| formula | symmetry | case | theory | remark | ionization energy [eV] |
|---|---|---|---|---|---|
| hexagonal H3LaO3 (0001) surface | - | d_slab = 5.7 Å | PBEsol | - | 5.67 |
| trigonal Ac2S2Te (10-11) surface | P-3m1 | d_slab = 11.1 Å | PBEsol | - | 2.87 |
| KMg2Cd2As3 | R-3m | (11-20) surface, 8.8 Å film | PBEsol | - | 4.46 |
| tetragonal At2Cl2Cs2Pb (100) surface | I4/mmm | d_slab = 5.7 Å | PBEsol | - | 5.34 |
| Hf2SnS6 (hafnium tin sulfide) | - | neutral missing S atom in a sheet, simulation box of 36 atoms | r²SCAN | doubtful | 6.50 |
| tetragonal LiCl (lithium chloride) | P4_2/mnm | (001)-oriented surface, d_slab = 11.8 Å | HSE06 | - | 8.37 |
| orthorhombic AsIn2P (010) surface | Pmn2_1 | d_slab = 17.0 Å | PBEsol | - | 4.90 |
| cubic SnTe2 (tin telluride) | Pa-3 | (110)-oriented surface, d_slab = 10.6 Å | vdW-DF3-opt2 | - | 4.42 |
| Ga2AsSb | Pmn21 | (100) surface, 10.4 Å film | HISS | - | 5.33 |
| rhombohedral BrHSZr | R3m | sheet, 1-layer | r2SCAN+D3(BJ)-ATM | doubtful | 7.01 |
| Rb2NiH4 (rubidium nickel hydride) | - | (100) film, slab thickness of about 9 Å, indexed in the ordered cell, H atoms nearest the surface replaced with F | HSE06 | - | 5.34 |
| AgS2 | Fmmm | sheet, 1 layer | LDA | - | 5.68 |
| trigonal CoLaO6Po (11-20) surface | P312 | d_slab = 5.2 Å | HSE06 | - | 6.90 |
| monoclinic KSnH (potassium tin hydride) | P2_1/m | (010)-oriented surface, d_slab = 13.7 Å | sX-LDA | - | 3.03 |
| InP (indium phosphide) | - | (100) film, ca. 14 Å thick, outermost phosphorus exchanged for arsenic | r²SCAN | - | 5.15 |
| hexagonal SrTe (strontium telluride) | P6_3/mmc | (11-20)-oriented surface, d_slab = 11.5 Å | HSE06 | - | 5.03 |
| HgAsP | R3m | (11-20) surface, 5.2 Å film | optB88-vdW | - | 4.87 |
| orthorhombic IScTe | Pmmn | sheet, N = 2 layers | r2SCAN+rVV10 | - | 5.45 |
| rhombohedral H2HfSe | R-3m | sheet, N = 2 layers | rev-vdW-DF2 | - | 5.67 |
| trigonal O6SnSrTe (11-20) surface | P312 | d_slab = 5.3 Å | r²SCAN | - | 6.43 |
| orthorhombic Cu2GeS2Se2Zn (110) surface | Pmn2_1 | d_slab = 10.0 Å | WC | - | 5.14 |
| tetragonal Rb4IrO4 (rubidium iridium oxide) | I4/m | (100)-oriented surface, d_slab = 8.2 Å | r2SCAN+D3(BJ)-ATM | not the ground state | 1.40 |
| rhombohedral Sc2In3N5 (scandium indium nitride) | R3m | (11-20)-oriented surface, d_slab = 5.2 Å | LDA | - | 4.72 |
| trigonal P | P-3m1 | sheet, 1-layer | HSE06+D3(BJ) | - | 6.69 |